Calculated properties

formula  space group  method  RPA-calculated relative energy E_rel of the C1_b (half-Heusler) structure [meV per atom]  magnitude of the RPA total-energy difference relative to the half-Heusler phase [meV per atom]
hexagonal NaBeAs  P6_3/mmc  the RPA on a second structure type (on r2SCAN's orbitals)  306  306
LiScGe  P4/nmm  the RPA on a second structure type (on r2SCAN's orbitals)  92  92